We ran HSE06 on MoTeO6 [R-3] and found that its static dielectric constant is 59.
We ran HSEsol on CrNbO4 [P-1] and found that its static dielectric constant is 28. As measured, CrNbO4 (P42/mnm) has a static permittivity of 22 (ceramic, at 4 GHz).
When Mg3VS4 [Pm-3m] is calculated with r2SCAN+rVV10, with HSE06's ε∞, the static dielectric constant is 13.
We ran r2SCAN on Cs2HfWB2O9 [C222_1] and found that its static dielectric constant is 8.
When BeSiP2 [I-42d] is calculated with r2SCAN, the static dielectric constant is 10.
When La2BeO4 [Pnma] is calculated with r2SCAN, the static dielectric constant is 20.
We ran r2SCANh on ScNb3O6 [P63/mcm] and found that its static dielectric constant is 14.
When Cs2LuGaO4 [P1] is calculated with r2SCANh, the static dielectric constant is 11.
When triclinic CuWO4 is calculated with r2SCAN+U, with HSE06's ε∞, the static dielectric constant is 15.
We ran PBEsol+U on Rb4Mn3ZrO2F10 [P4/mmm] and found that its static dielectric constant is 27.
When Rb4Re2O9 [P2_1] is calculated with r2SCAN0, the static dielectric constant is 6.
When SrThP2 [R-3m] is calculated with r2SCAN+rVV10, the static dielectric constant is 27.
We ran r2SCAN on Li2MgSiTe4 [I-4] and found that its static dielectric constant is 8.
We ran r2SCAN on AlN and found that its static dielectric constant is 8. Experiment gives AlN (P63mc) a static permittivity of 8.8 (wurtzite).
We ran r2SCAN on monoclinic ZnSiO3 pyroxene and found that its static dielectric constant is 8.
When MoB2O6 [C2] is calculated with HSE06, the static dielectric constant is 4.
We ran r2SCAN0 on SrSiO3 [Pm-3m] and found that its static dielectric constant is 18. As measured, SrSiO3 (C2/c) has a static permittivity of 7 (approximate value).
When MgAl3GeN5 [P2_1] is calculated with r2SCAN, the static dielectric constant is 8.
We ran HSE06 on TeO2 [I4_1md] and found that its static dielectric constant is 18. As measured, TeO2 (P41212) has a static permittivity of 23.4 (single crystal, 298 K).
We ran r2SCAN on La2Ga3AlN6 [P1] and found that its static dielectric constant is 19.
We ran r2SCAN on Li2ScAlS4 [C2] and found that its static dielectric constant is 19.
We ran r2SCAN0 on Sr3Lu4O9 [P2/m] and found that its static dielectric constant is 11.
We ran LDA on NaLaScTaO6 [Pc] and found that its static dielectric constant is 33.
We ran r2SCAN on Al2O3 [Cm] and found that its static dielectric constant is 7. Measurements on Al2O3 (corundum, R-3c) find a static permittivity of 9.8 (possibly at 500 C).
When In2Al3As5 [Cmc2_1] is calculated with r2SCANh, the static dielectric constant is 11.